DFT results

Hf(SO4)2 (space group P-3m1) / HSE06 hybrid DFT / average effective mass of holes parallel to the layers from HSE06: 7.27 m_0